Simulation summary

[DFT (r2SCAN)] Mn3Nb3Si2Zn (space group #189): ΔEf = -0.4 eV per atom